DFT (r2SCAN) gives orthorhombic Ba1 Ce2 O6 Sr1 [Pmc2_1] a modulus of rigidity of 53 GPa and a modulus of elasticity in tension of 138 GPa.
r2SCAN+D4 predicts that orthorhombic Cl1 Se1 Ti1 [Pnma] has a modulus of rigidity of 17 GPa and a modulus of elasticity in tension of 43 GPa.